Calculated properties

Crystal	Symmetry	Theory	Bulk modulus B [GPa]
SrCaZn	P4/nmm	HSE06	21
CNbRuTa	P-6m2	PBEsol	268